Computed values

| Formula | Case | Theory | Remark | Activation energy (E_a) relative to the adsorbed reactant state [eV] |
|---|---|---|---|---|
| reaction Ru(Me-amd)(CO)2* → Ru(Me-amd)(CO)* + CO* on Ru(10-15) | Me-amd: N,N'-dimethylacetamidinate | RPBE//rev-vdW-DF2 | the top lies below the separated reactants or products | -0.04 |
| the reaction BHN(CH3)2* → BN(CH3)2* + H* on Mo(110) | - | RPBE//rev-vdW-DF2 | - | 0.33 |